First-principles data

a-InGaZnO4 obtained at a quenching rate of 3 K ps⁻¹, O atom (bonded to 3 Ga and 1 Zn; 3.21 Å from the defect) at an O vacancy (charge 0; the missing O was bonded to 1 Ga and 3 Zn; nearest metals Ga at 1.6 Å, Zn at 1.8 Å, Zn at 1.8 Å, Zn at 3.1 Å and Ga at 3.4 Å); DFT (r2SCAN) (remark: such values missed their lab check; a learned potential made the glass); quadrupole coupling C_Q of ¹⁷O -3.80 MHz; field-gradient asymmetry η 0.30